formula & symmetry & case & measured & method & surface energy [J/m²] \\
\hline
Sr$_3$CaO$_4$ & Pm$\bar{3}$m, no. 221 & (110) facet & - & DFT-r2SCAN & 0.94 \\
praseodymium indate (PrInO$_3$) & Pnma, no. 62 & (121) facet & - & DFT-r2SCAN & 1.23 \\
FeCo$_5$ & Cmmm, no. 65 & (010) facet & - & DFT-r2SCAN & 2.60 \\
BaAl$_2$Si$_2$ & I4/mmm, no. 139 & (105) facet & - & DFT-r2SCAN & 0.65 \\
Ag$_{26}$CrF$_{27}$ & Fm$\bar{3}$m, no. 225 & (111) facet & - & DFT-r2SCAN & 0.33 \\
Sr$_{17}$Cu$_{18}$AuP$_{18}$ & C2, no. 5 & (111) facet & - & DFT-r2SCAN & 0.90 \\
LiPdTe & F-43m & (311) surface & - & DFT-r2SCAN & 0.63 \\
Y$_4$TlS$_2$ & Cmcm, no. 63 & (012) facet & - & r2SCAN+rVV10 & 1.20 \\
CaAuIn & Pnma, no. 62 & (210) facet & - & r2SCAN+rVV10 & 0.92 \\
CsPt & P63/mmc & (21-30) surface & - & DFT-r2SCAN & 0.31 \\
Mg$_3$CdS$_4$ & Pmn2$_1$, no. 31 & (010) facet & - & DFT-r2SCAN & 0.55 \\
Zr$_5$Pb$_3$Te & P6$_3$/mcm, no. 193 & (10$\bar{1}$2) facet & - & DFT-r2SCAN & 1.04 \\
Sc$_2$Ni$_2$Si & Immm, no. 71 & (114) facet, spin-restricted & - & DFT-PBEsol & 1.71 \\
Ti6VO12 & R-3 & (31-42) surface & - & DFT-r2SCAN & 1.12 \\
Pr$_2$Ir$_3$Al & R$\bar{3}$m, no. 166 & (01$\bar{1}$5) facet & - & DFT-r2SCAN & 1.55 \\
GdNi3 & R-3m & (0001) surface & - & DFT-r2SCAN & 1.55 \\
Zr3GeN2 & P63/mmc & (20-21) surface & - & DFT-r2SCAN & 1.67 \\
Y$_3$GaC & Pm$\bar{3}$m, no. 221 & (100) facet & - & r2SCAN+rVV10 & 1.34 \\
Ag$_2$In$_2$Te$_3$S & C2, no. 5 & (11$\bar{1}$) facet & - & r2SCAN+rVV10 & 0.41 \\
hcp cadmium & - & (10$\bar{1}$0) facet & Cd (phase not stated): mean surface energy 0.67 J/m² (573 K) & r2SCAN+rVV10 & 0.78 \\
Hf$_3$TaGa$_2$ & Fmm2, no. 42 & (131) facet & - & DFT-r2SCAN & 2.13 \\
Hf$_2$Zr$_2$O & P4/mmm, no. 123 & (111) facet & - & r2SCAN+rVV10 & 2.12 \\
Ag$_{16}$Mg$_7$CdGe$_8$O$_{32}$ & I$\bar{4}$, no. 82 & (121) facet & - & DFT-r2SCAN & 1.04 \\
Dy$_3$Ag$_6$Sn$_5$ & Immm, no. 71 & (011) facet & - & r2SCAN+rVV10 & 1.03 \\
Sn$_5$Te$_4$Se & R$\bar{3}$m, no. 166 & (10$\bar{1}$7) facet & - & r2SCAN+rVV10 & 0.37 \\
CuHg$_2$GaSe$_4$ & I$\bar{4}$2m, no. 121 & (102) facet & - & DFT-r2SCAN & 0.30 \\
orthorhombic zinc germanium nitride & - & (100) facet & - & DFT-r2SCAN & 1.83 \\
lanthanum fluoride selenide (LaSeF) & P6$_3$/mmc, no. 194 & (11$\bar{2}$4) facet & - & DFT-r2SCAN & 0.74 \\
mercury tetraborate (HgB$_4$O$_7$) & Pmn2$_1$, no. 31 & (010) facet & - & DFT-r2SCAN & 0.89 \\
Ni$_2$GaGe$_3$ & C222$_1$, no. 20 & (111) facet, spin-restricted & - & DFT-r2SCAN & 1.05 \\
Ca3CuAg & P21/m & (100) surface & - & DFT-r2SCAN & 0.59 \\
Bi$_{12}$SnO$_{20}$ & I23, no. 197 & (111) facet & - & DFT-r2SCAN & 0.56 \\